the reaction CHOH* → HCO* + H* on Al-terminated γ-TiAl(110); optB88-vdW//rev-vdW-DF2 (remark: not checked against measurements); reaction energy (each species adsorbed separately) -1.44 eV